Computed values

(111)-oriented silicon with H termination (1 H per surface Si), reaction Si-H* + Zr(NMe2)4 → Si-Zr(NMe2)3* + HNMe2 (ligand exchange on a hydrogen-ended surface), computational cell spanning 1.15 nm^2 by transition-state theory on HSE06-D3(BJ)//r2SCAN+rVV10 with a ωB97M-V cluster correction (remark: not checked against measurements; a lower path may exist) => common logarithm of the rate coefficient in s⁻¹ for reaction from the adsorbed state at T = 100 °C 2.5, common logarithm of the rate coefficient in s⁻¹ for reaction from the adsorbed state at T = 200 °C 4.7, common logarithm of the rate coefficient in s⁻¹ for reaction from the adsorbed state at T = 300 °C 6.1, common logarithm of the rate coefficient in s⁻¹ for reaction from the adsorbed state at T = 400 °C 7.2